1. GaAl₇N₈ (Cm, no. 8), Ag_Ga defect, ordered phase of the alloy: r²SCAN Bader charge of the Ag atom (defect charge -2) 0.32 e
2. amorphous Ga-Zn-O with Ga:Zn = 1:2, O atom (bonded to 4 Zn; 3.66 Å from the defect) at an O vacancy holding one H (charge -1; as H on metal; the missing O was bonded to 1 Ga and 3 Zn; nearest metals Ga at 1.7 Å, Zn at 1.9 Å, Zn at 2.1 Å, Zn at 2.3 Å and Ga at 3.5 Å): r²SCAN (remark: such values missed their lab check; a learned potential made the glass; metals trap two of the electrons, and in HSE06 such forms are almost never as stable as charge +1) quadrupole coupling C_Q of ¹⁷O 1.70 MHz, field-gradient asymmetry η 0.28
3. Al₂O₃ (amorphous, 7.2 surface F per nm²), intact adsorbed CF2, coverage 0.90 × 10¹⁴ cm⁻²: r²SCAN on r²SCAN+rVV10 geometries (remark: one small patch, and a learned potential made the glass; the surface is metastable, as it has a lower form; at best metastable, as a reacted form is lower) shift of the vacuum level by the adsorbate (relative to the adsorbate-free surface) -0.63 eV
4. amorphous mixed oxide of indium, gallium and zinc in the atomic proportions 5:1:3, In atom (bonded to 5 O; 2.87 Å from the defect) at an O vacancy holding two H (charge 0; as two H on metals; the missing O was bonded to 2 In, 1 Ga and 1 Zn; nearest metals Zn at 2.1 Å, Ga at 2.1 Å, In at 2.2 Å, In at 2.3 Å and In at 3.4 Å): HSE06 on r²SCAN geometries (remark: such values missed their lab check, which had only other elements; a learned potential made the glass; the sign means little, as η is near 1) quadrupole coupling C_Q of ¹¹⁵In -235 MHz
5. Sb adatom on single-layer 1T-PtS₂: transition-state theory on rev-vdW-DF2 (remark: the same calculation in r2SCAN+rVV10 missed its lab check on barriers; functionals disagree on its spin; the prefactor is assumed, and may be tenfold off; only a scale, as the barrier is under 3 kT) rate per path of hopping in the easiest direction (25 °C) 2.3e+12 s⁻¹, rate per path of hopping in the easiest direction (100 °C) 3.6e+12 s⁻¹, rate per path of hopping in the easiest direction (250 °C) 6.3e+12 s⁻¹, rate per path of hopping in the easiest direction (400 °C) 9.1e+12 s⁻¹
6. gaseous InBr2I, name: dibromoiodoindium: binary-encounter-Bethe (BEB) theory on G0W0 levels//ωB97X-D3(BJ) (remark: not checked against measurements) electron energy at the peak of the ionization cross section 61 eV
7. diffusion of the F interstitial or interstitialcy along the (11-21) twin boundary in WC-type TaN: RPBE (remark: not checked against measurements) migration barrier (along [1-100]) 1.79 eV, migration barrier (along [11-2-6]) 1.89 eV, migration barrier in the easiest direction minus the bulk's -1.57 eV, migration barrier in the easiest direction minus the bulk's, plus the segregation energy -2.92 eV
8. α-quartz SiO₂ (P3₂21, no. 154), Fᵢ defect, spin magnetic moments of 0 and 1 μB in charge states +1 and 0, respectively, metastable in charge state 0: DD-r²SCAN + one-dimensional multiphonon theory with HSE06 coupling (remark: the same atoms are lower as another defect; a lower electronic state was found; such values missed their lab check badly, and real capture can be far faster) direct multiphonon capture cross-section at 300 K (hole capture at charge 0) 7.2e-17 cm²
9. hydroxylated monoclinic ZrO₂(1̄11) surface bearing 4.5 bridging OH per nm², reaction O-H* + Ta(NMe2)5 → O-Ta(NMe2)4* + HNMe2 (first ligand exchange), 1.33 nm² supercell: r²SCAN+rVV10 length of the new Ta-O bond in the product 1.88 Å
10. amorphous In-Zn oxide (In:Zn = 5:1), O atom (bonded to 4 In; 2.75 Å from the defect) at an O vacancy (charge +2; the missing O was bonded to 2 In and 1 Zn; nearest metals Zn at 2.3 Å, In at 2.5 Å, In at 2.9 Å, Zn at 3.2 Å and In at 3.2 Å): LAK on r²SCAN geometries (remark: such values missed their lab check; a learned potential made the glass) quadrupole coupling C_Q of ¹⁷O 3.18 MHz
11. Al_W in W(100) (site depth 3.1 Å): rev-vdW-DF2 height of Al above the clean surface's top atoms -3.09 Å, displacement of Al from the lattice site 0.03 Å, distance from Al to the nearest W 2.73 Å, Bader charge of Al 1.43 e, largest displacement of a host atom 0.10 Å
12. HfZrO4 (Pc), Al on Zr's site next to Sc on Hf's site, polar orthorhombic phase, Hf and Zr in alternate (001) planes, charge -1, spin 1/2, about C1 symmetry, nucleus: O with 2 Zr at 2.01 to 2.26 Å and 1 Hf at 2.13 Å, 2.63 Å from the atom with the most spin: HSE (remark: this charge is never the stable one) isotropic ¹⁷O hyperfine coupling a -12.0 MHz, axial ¹⁷O hyperfine coupling b (A∥ = a + 2b) -10.3 MHz, quadrupole coupling eQVzz/h of ¹⁷O 1.71 MHz, field-gradient asymmetry η 0.51, net spin on the atom (in its Voronoi cell) 0.057 electrons, net s spin on the atom (in its PAW sphere) 0.002 electrons
13. alpha-GaN, P_N–Nᵢ center, charge 0, spin 1/2, about Cs symmetry, nucleus: Ga with 3 N at 1.92 to 1.97 Å and 1 P at 2.18 Å, 2.18 Å from the atom with the most spin: HSE (remark: the isotropic part lacks core polarization) principal ⁶⁹Ga hyperfine value (smallest in size) -55.6 MHz, principal ⁶⁹Ga hyperfine value (middle in size) -59.8 MHz, principal ⁶⁹Ga hyperfine value (largest in size) -71.9 MHz
14. amorphous In-Zn-O with In:Zn = 2:1, O atom (bonded to 2 In and 2 Zn; 3.85 Å from the defect) at interstitial H (charge +1; as a hydroxyl; nearest metals Zn at 2.4 Å, In at 2.6 Å, In at 2.7 Å, In at 2.7 Å and Zn at 3.0 Å): LAK on r²SCAN geometries (remark: such values missed their lab check; a learned potential made the glass; includes a lasting rearrangement of the glass) quadrupole coupling C_Q of ¹⁷O -2.92 MHz
15. bare Au(111), ordered monolayer of the sulfonic acid C4H10O3S (R-SO3H → RSO3* + ½ H2, R = butyl), 4.58 molecules per nm², 1 per cell: rev-vdW-DF2 (remark: not checked against measurements; without the herringbone reconstruction) reaction energy per molecule (from the uncoated surface and the gas, negative if favourable) -0.39 eV, reaction energy per area (from the uncoated surface and the gas, negative if favourable) -1.8 eV/nm², work function of the uncoated surface 5.44 eV
16. amorphous In-Ga-O with In:Ga = 1:2, Ga atom (with a share of the trapped electrons; neighbours O at 1.87, 1.97 and 1.99 Å; nearest metal Ga at 2.67 Å; 1.71 Å from the defect) at an O vacancy (charge 0; the missing O was bonded to 3 Ga; nearest metals Ga at 1.6 Å, Ga at 1.7 Å, Ga at 2.3 Å, Ga at 2.9 Å and Ga at 3.1 Å): LAK ΔSCF on r²SCAN geometries (remark: not checked against measurements; a learned potential made the glass) core-level Ga 2p binding-energy shift (relative to its element's mean in the defect-free film) -0.26 eV
17. S at the Cu(111)/W(110) coincidence interface, solute coverage 1 atom per 1.11 nm², 10:8 coincidence cell, 5.3° rotation, W strained -0.3% and -2.3%: GGA-PBEsol (remark: not checked against measurements; an idealized interface, with no sites tried inside the W) segregation energy from a substitutional site in bulk Cu (negative if bound) (most stable site) -0.60 eV
18. amorphous In-Ga-Zn oxide (In:Ga:Zn = 1:4:1), O atom (of those within 4 Å) whose 1s level changes most at an O vacancy holding one H (charge +1): LAK on r²SCAN geometries (remark: such values missed their lab check; a learned potential made the glass; some sites include a lasting rearrangement of the glass) size of the quadrupole coupling C_Q of ¹⁷O (mean over 24 sites) 4.58 MHz, size of the quadrupole coupling C_Q of ¹⁷O (lowest of 24 sites) 2.28 MHz, size of the quadrupole coupling C_Q of ¹⁷O (highest of 24 sites) 6.39 MHz, scatter (1σ) of the size of the quadrupole coupling C_Q of ¹⁷O (over 24 sites) 1.09 MHz, size of the quadrupole coupling C_Q of ¹⁷O (mean over the 3 sites where it's bonded to 2 Ga and 1 Zn) 4.57 MHz, size of the quadrupole coupling C_Q of ¹⁷O (mean over the 9 sites where it's bonded to 3 Ga) 5.39 MHz
19. gas-phase dissociative ionization PtF(acac) + e⁻ → PtF + acac⁺ (rearranged) + 2 e⁻, acac: acetylacetonato: B2GP-PLYP-D3(BJ)//ωB97X-D3(BJ) (remark: not checked against measurements) thermochemical threshold energy at 0 K 12.26 eV
20. gas-phase protonolysis CpNi(NO) + HCOOH → Ni(HCOO)(NO) + CpH: transition-state theory with Eckart tunneling on r²SCAN-D4//ωB97X-D3(BJ) (remark: the same calculation in ωB97M-V missed its lab check on rates; spin-contaminated; part of the path wasn't followed, so the barrier may be higher) log10 of the rate constant in cm³ molecule⁻¹ s⁻¹ (100 °C, high-pressure limit) -25.2, log10 of the rate constant in cm³ molecule⁻¹ s⁻¹ (200 °C, high-pressure limit) -22.7, log10 of the rate constant in cm³ molecule⁻¹ s⁻¹ (300 °C, high-pressure limit) -20.9, log10 of the rate constant in cm³ molecule⁻¹ s⁻¹ (400 °C, high-pressure limit) -19.7
21. amorphous In-Ga-Zn oxide (In:Ga:Zn = 1:2:1), Ga atom (neighbours O at 1.89, 1.90, 1.92, 1.93 and 1.94 Å; nearest metal Ga at 3.03 Å; 2.58 Å from the defect) at interstitial H (charge +1; as a hydroxyl; nearest metals Ga at 2.3 Å, Ga at 2.6 Å, In at 2.7 Å, Ga at 2.8 Å and In at 3.0 Å): r²SCAN (remark: such values missed their lab check; a learned potential made the glass) quadrupole coupling C_Q of ⁷¹Ga 16.6 MHz, field-gradient asymmetry η 0.08
22. amorphous HfO₂ with 6.7 OH groups/nm², C atom (in C9H17N2Zr; bonded to H, 2 C and Zr; one of 5 alike) of the adsorbed product of the step O-H* + ZrCp(NMe2)3 → O-Zr(C5H5)(NMe2)2* + HNMe2, coverage 0.84 × 10¹⁴ cm⁻²: PBEsol ΔSCF on r²SCAN+rVV10 geometries (remark: its lab check passed, but had no case like this; one small patch, and a learned potential made the glass; the product may have lower forms) core-level C 1s binding energy (from the vacuum level of the adsorbate-free surface, calibrated to one measured line) 288.97 eV
23. Al7BN8 (Cm), Fe on Al's site, an ordered alloy, on the 4b site with 4 N neighbours at a mean 1.90 Å, with the pure elements as reservoirs: r²SCAN with HSE06 band edges (remark: not checked against measurements) formation energy with Fermi level in mid gap 3.47 eV, most stable charge with Fermi level in mid gap 0.00 e
24. 4H-SiC (P63mc), interstitial Cl, 4H polytype, charge +1, no free-carrier scattering, 1e20 defects/cm³: PBEsol (partly with r²SCAN force constants) + T-matrix and Boltzmann transport (remark: the same calculation in r2SCAN missed its lab check on dopants that give free carriers; the defect's scattering is probably a little low) mean phonon-defect scattering rate from the force-constant change alone (2 THz) 0.061 ns⁻¹, mean phonon-defect scattering rate from the force-constant change alone (3 THz) 0.36 ns⁻¹, mean phonon-defect scattering rate from the force-constant change alone (4 THz) 1.5 ns⁻¹, mean phonon-defect scattering rate from the force-constant change alone (6 THz) 15 ns⁻¹, mean phonon-defect scattering rate from the force-constant change alone (8 THz) 96 ns⁻¹, mean phonon-defect scattering rate from the force-constant change alone (12 THz) 95 ns⁻¹